Formula & Symmetry & Theory & Result \\
\hline
MgSrPCl & P3m1 & PET-OMAD-S+D3(BJ) (machine-learned potential) & G_Hill 21.32 GPa; isotropic Young's modulus in the Voigt–Reuss–Hill (VRH) scheme 55.78 GPa; single-crystal elastic constant C11 91.46 GPa; single-crystal elastic constant C12 26.25 GPa; single-crystal elastic constant C13 31.04 GPa; single-crystal elastic constant C33 77.61 GPa \\
Na₂KAs & Pmmn & DFT (PBEsol) & G_Hill 9.84 GPa; isotropic Young's modulus in the Voigt–Reuss–Hill (VRH) scheme 24.44 GPa; maximum zone-centre vibrational frequency of the computational cell 213.2 1/cm; ν_VRH 0.242; speed of sound (longitudinal, polycrystalline) 3.570 km/s; speed of sound (shear waves, polycrystal) 2.083 km/s \\
LiZnP & P4/nmm & PET-OMat-S (machine-learned potential) & G_Hill 22.82 GPa; isotropic Young's modulus in the Voigt–Reuss–Hill (VRH) scheme 59.46 GPa; single-crystal elastic constant C11 117.6 GPa; single-crystal elastic constant C12 8.49 GPa; single-crystal elastic constant C13 26.22 GPa; single-crystal elastic constant C33 95.49 GPa \\
Zn₂HgCdSe₄ & R3m & Stillinger-Weber (force field) & G_Hill 26.12 GPa; isotropic Young's modulus in the Voigt–Reuss–Hill (VRH) scheme 68.38 GPa; single-crystal elastic constant C11 106.4 GPa; single-crystal elastic constant C12 44.79 GPa; single-crystal elastic constant C13 36.61 GPa; single-crystal elastic constant C33 91.34 GPa \\
ScGd₃N & Pm3̄m & MACE-MPA-0 (machine-learned potential) & G_Hill 44.03 GPa; isotropic Young's modulus in the Voigt–Reuss–Hill (VRH) scheme 108.8 GPa; single-crystal elastic constant C11 116.1 GPa; single-crystal elastic constant C12 44.90 GPa; single-crystal elastic constant C44 50.76 GPa; ν_VRH 0.236 \\
WRu2In & P4/mmm & PET-OMat-S (machine-learned potential) & G_Hill 62.31 GPa; isotropic Young's modulus in the Voigt–Reuss–Hill (VRH) scheme 167.5 GPa; single-crystal elastic constant C11 287.3 GPa; single-crystal elastic constant C12 106.0 GPa; single-crystal elastic constant C13 163.2 GPa; single-crystal elastic constant C33 189.6 GPa \\
In₄Ag₄TiZr₃ & P4̄3m & DFT (PBEsol) & G_Hill 39.01 GPa; isotropic Young's modulus in the Voigt–Reuss–Hill (VRH) scheme 103.8 GPa; maximum zone-centre vibrational frequency of the computational cell 207.3 1/cm; mixing enthalpy with respect to F4̄3m ZrAgIn and F4̄3m TiAgIn 6.564 meV/atom; ν_VRH 0.331; speed of sound (longitudinal, polycrystalline) 4.458 km/s \\
RuTi₃ & Cmcm & MACE-MPA-0 (machine-learned potential) & G_Hill 44.39 GPa; isotropic Young's modulus in the Voigt–Reuss–Hill (VRH) scheme 121.2 GPa; energy per atom referenced to the Immm structure 69.42 meV/atom; ν_VRH 0.365; speed of sound (longitudinal, polycrystalline) 5.663 km/s; speed of sound (shear waves, polycrystal) 2.612 km/s \\